Simulation summary

an In vacancy near the interface of Al2O3 on In0.5Ga0.5As(110), 2.6 Å into the In0.5Ga0.5As from interface 2, the lower (110) face of In0.5Ga0.5As against Al2O3, at a site bonded to 4 As
functional: HISS
remark: one site in one model; the defect moves or rebonds away from this site; includes a wider rearrangement of the stack; not converged with the cell's size; an unsure charge correction; the same calculation in HSE06 missed its lab check
effective correlation energy U (charge 0): -2.36 eV

an O vacancy near the interface of amorphous Al2O3 on amorphous SiO2, 3.2 Å into the amorphous Al2O3 from interface 2, at a site bonded to 3 Al
functional: TASK
remark: one site in one model; not converged with the cell's size; an unsure charge correction; a lower structure may be missing; the same calculation in HSE06 missed its lab check
effective correlation energy U (charge +1): -0.79 eV

a C vacancy near the interface of SiO2 on 4H-SiC(11-20), 2.3 Å into the 4H-SiC from interface 1, at a site bonded to 4 Si
functional: HISS
remark: one site in one model; the carrier is trapped on other atoms nearby; involves a charge that breaks a bond of the interface's own; the same calculation in HSE06 missed its lab check
effective correlation energy U (charge +1): 1.42 eV
effective correlation energy U (charge 0): 0.98 eV
effective correlation energy U (charge -1): 0.91 eV

near-interfacial oxygen vacancy in the HfO2/GaN(0001) system, interface 1, GaN (0001) (Ga face)/amorphous HfO2, d = 0.8 Å into the HfO2, site bonded to 1 Ga + 2 Hf atoms
functional: HISS
remark: one site in one model; includes a wider rearrangement of the stack; not converged with the cell's size; the same calculation in HSE06 missed its lab check
effective correlation energy U (charge 0): 2.58 eV
effective correlation energy U (charge -1): -0.22 eV